First-principles data

| Compound | Symmetry | Theory | Reflectance dip wavelength [nm] | Reflectance at the dip minimum [%] |
|---|---|---|---|---|
| Al6PtLa2Si4 | R-3m, #166 | r²SCAN | 490 | 45 |
| BaPd4F12 | Im-3m | r²SCAN | 740 | 30 |
| Au2Pd6Hf | P4_2/mnm, #136 | r²SCAN | 440 | 50 |
| BiZnPt | F-43m, #216 | r²SCAN | 710 | 49 |
| SnAg2Sr3 | Cmmm, #65 | r²SCAN | 460 | 43 |
| ZrRh3B | Pm-3m | r²SCAN | 580 | 44 |
| Pt2PdMn | P4/mmm, #123 | r²SCAN | 600 | 58 |
| Zn2IrMn | Fm-3m, #225 | r²SCAN | 570 | 53 |
| PtRu5 | Amm2, #38 | r²SCAN | 660 | 70 |
| GaNi3LaB | P6/mmm, #191 | r²SCAN | 650 | 45 |
| Sr2CoGaN | P4/mmm | r²SCAN | 610 | 35 |
| Ga2MgCa | Pnma, #62 | r²SCAN | 520 | 49 |
| Au3Ba2P | Pmm2, #25 | r²SCAN | 620 | 34 |
| Rh5ScY4 | P4/mmm, #123 | r²SCAN | 460 | 30 |
| RhMnTi2 | P4/mmm, #123 | r²SCAN | 630 | 55 |
| Sc6SnTe5 | C2/m | r2SCAN+rVV10 | 400 | 26 |